{"compound": "Li2BiNbSe6", "space_group": "P4/m", "system": "at 2 GPa", "method": "PBE", "N(E) within ~0.2 eV of EF [states/eV per atom]": 0.342}
{"compound": "FePdNi", "space_group": "Imm2", "system": "-1% uniaxial strain along [010]", "method": "PBEsol", "N(E) within ~0.2 eV of EF [states/eV per atom]": 0.720, "Fermi velocity averaged over the Fermi surface [10⁵ m/s]": 3.727, "spin polarization near the Fermi level [%]": -56.70, "largest single-site spin moment (m_max) [Bohr magnetons]": 2.858, "strain energy [meV per atom]": 0.337, "σ (uniaxial, tension positive) [GPa]": -0.835}